Task: estimate the DFT-LDA result for Au6In5Bi intermetallic [R32, rhombohedral] (under uniaxial strain of +1.5% in the [1-100] direction).
Answer: density of states within about 0.4 eV of the Fermi level 0.370 states/eV per atom

Q: What does DFT-LDA give for NbPdSi [Pnma] (+2% biaxial strain in the (001) plane)?
A: The density of states within about 0.4 eV of the Fermi level is 0.571 states/eV per atom.

Task: estimate the vdW-DF-cx result for vanadium tin platinum sulfide (VSn2PtS8) [P2/m, monoclinic] (under uniaxial strain of -2.4% in the [100] direction).
Answer: density of states within about 0.4 eV of the Fermi level 0.306 states/eV per atom, spin polarisation near the Fermi level 57.80 % and largest spin moment on one atom 1.178 μB

Task: estimate the DFT (PBEsol) result for Mg4Hg2STe5 [P3m1, trigonal].
Answer: density of states within about 0.4 eV of the Fermi level 0.310 states/eV per atom

Task: estimate the DFT (PBEsol) result for tetragonal Mo5Si3 [I4/mcm] (at 4 GPa).
Answer: density of states within about 0.4 eV of the Fermi level 0.637 states/eV per atom

Q: What does DFT (PBEsol) give for In6N2P3Sb [Pm] (-0.5% biaxial strain in the (010) plane)?
A: The density of states within about 0.4 eV of the Fermi level is 0.108 states/eV per atom, the energy relative to the unstrained cell is 0.578 meV/atom and the mean in-plane stress, positive in tension is -0.679 GPa.

Task: estimate the rev-vdW-DF2 result for tantalum molybdenum selenide (Ta3MoSe8) [Imm2, orthorhombic] (under uniaxial strain of +1% in the [100] direction).
Answer: density of states within about 0.4 eV of the Fermi level 0.616 states/eV per atom, energy relative to the unstrained cell 0.840 meV/atom and uniaxial stress, positive in tension 1.362 GPa

Task: estimate the optB88-vdW result for hafnium molybdenum zirconium nitride (HfMoZr4N6) [Pm, monoclinic].
Answer: density of states within about 0.4 eV of the Fermi level 0.334 states/eV per atom